DFT results

[r2SCAN+rVV10] monoclinic Ba₂CoB₂O₆ (C2/m) (remark: not the ground state): total magnetic moment per atom = 0.27 μ_B/atom
[LDA] rhombohedral Nb₂VB₆ (R-3m): DOS within ~0.4 eV of EF = 0.422 states/eV per atom
[r2SCAN] rhombohedral K₈Na₃Tl₁₃ (R-3m): DOS within ~0.4 eV of EF = 0.432 states/eV per atom
[HSE06] monoclinic Ga₂Ge₂O₇ (C2/m), point defect Al_Ge, 1 out of 6 (remark: doubtful: the cell isn't fully relaxed): calculated width of the largest electronic gap close to EF = 2.365 eV, calculated ε(lowest unoccupied) − ε(highest occupied) = 2.002 eV, total spin moment per cell = 1 μ_B, highest spin magnetic moment among all atomic sites = 0.746 μ_B
[LDA] rhombohedral MgTi₃O₆ (R-3), (11-20) surface, 7.7 Å thick film: valence band maximum below the vacuum level = 4.42 eV
[PBEsol] tetragonal EuCo₂P₂ (I4/mmm), (101) surface, 10.6 Å thick film: average nearest-neighbour interatomic distance = 2.289 angstrom, film thickness (nucleus to nucleus) = 9.645 angstrom, minimum interatomic distance = 2.092 angstrom
[PBEsol+DMFT] orthorhombic Hf₃MnN (Cmcm), (110) surface, 9.3 Å thick film: calculated band gap = 0.00 eV
[rVV10] triclinic Sb₂SeTe₂ (P-1): minimum optical phonon frequency ω_min at the Γ point (imaginary modes negative) = 36.75 1/cm
[PBEsol] orthorhombic La₂SnO₅ (Pbam), point defect P_O (next to 4 La), 1 out of 20: total spin moment per cell = 1 μ_B, highest spin magnetic moment among all atomic sites = 0.452 μ_B
[PET-OMat-S (machine-learned potential)] tetragonal Mg₄Zr₅ (I4/mmm): G_VRH = 25.05 GPa, modulus of elasticity (Hill average) = 66.01 GPa, elastic constant C11 = 117.1 GPa, elastic constant C12 = 21.91 GPa, elastic constant C13 = 44.33 GPa, elastic constant C33 = 87.28 GPa
[AM05] orthorhombic RbAsO₂ (Pbcm), point defect V_As (q = 0), 32 atoms/cell (remark: doubtful): calculated width of the largest electronic gap close to EF = 1.305 eV
[HSE06] cubic ZrPt₃, (111) surface, 6.9 Å thick film (remark: doubtful: it includes the strain energy of another functional's geometry): E_surf = 2.02 J/m²
[HSE06] orthorhombic MgZrPd₂ (Cmcm): volume per atom = 17.8 Å³ per atom
[PET-MAD-S 1.6 (machine-learned potential)] hexagonal Sc₃Pd₂Al₃Si (P-62m): elastic constant C44 = 62.36 GPa, ν (Hill average) = 0.297, longitudinal wave speed cL in a polycrystal = 5.761 km/s, speed of sound (shear waves, polycrystal) = 3.098 km/s, θD from the mean sound velocity = 396.6 K
[rVV10] orthorhombic P₂S₃ (Pmn2₁), 2D slab, layer count 2: hole conductivity effective mass (directional harmonic mean) = 3.498 mₑ
[PBEsol] tetragonal KHBr₂ (I4/mcm), (100) surface, 14.5 Å thick film: E_surf = 0.11 J/m²
[PBEsol+DMFT] tetragonal YMn₂Pd₉ (P4/mmm), point defect Zn_Mn, 1 out of 4 (remark: not the ground state): largest long-lived d-shell local moment in the paramagnetic state = 4.167 μ_B, largest equal-time local magnetic moment of any d shell = 4.243 μ_B
[PBEsol] NbFeIrAl (F-43m), neutral Ir-on-Nb antisite, 32-atom cell, from the pure elements: E_form = 1.24 eV
[PBEsol] orthorhombic NiTi₂O₅ (Cmcm): total magnetic moment per atom = 0.25 μ_B/atom
[r2SCAN] monoclinic YWO₄ (C2/c), point defect Hf_Y, 1 out of 4: DOS within ~0.4 eV of EF = 0.471 states/eV per atom
[HSE06] hexagonal Mn₃Sn, point defect Ge_Sn, 1 out of 6: DOS within ~0.4 eV of EF = 0.505 states/eV per atom, spin polarisation of the electronic states near the Fermi level = -56.64 %, total spin moment per cell = 72.88 μ_B, highest spin magnetic moment among all atomic sites = 4.130 μ_B
[HSE06] monoclinic TaNbGe₄ (C2/m): DOS within ~0.2 eV of EF = 0.243 states/eV per atom
[LDA] orthorhombic ZrSnTe₁₀ (Amm2) (remark: doubtful: it includes the strain energy of another functional's geometry): ΔHf = -0.16 eV atom⁻¹
[r2SCAN+rVV10] Pd6CuAs (I4/mmm): DOS within ~0.2 eV of EF = 0.553 states/eV per atom